Calculated properties

With DFT-r2SCAN, we obtain for near-interface Hf_Ga in an a-HfO2/a-InGa3Zn2O8 stack (a-InGa3Zn2O8 side, 2.8 Å from interface 1, site with 4 O nearest neighbors) (remark: one site in one model; shallow levels aren't counted; includes a wider rearrangement of the stack) an only stable charge state within the gap of amorphous InGa3Zn2O8 of 1 e.

With HISS, we obtain for interstitial B near the interface of amorphous Al2O3 on amorphous InGa3Zn2O8 (1.4 Å into the amorphous InGa3Zn2O8 from interface 2, bonded to 4 O at charge +3, bonded to 1 Ga + 2 O at charge +1) (remark: one site in one model; shallow levels aren't counted; includes a wider rearrangement of the stack; its depth differs with its charge) an only stable charge state within the gap of amorphous InGa3Zn2O8 of 3 e.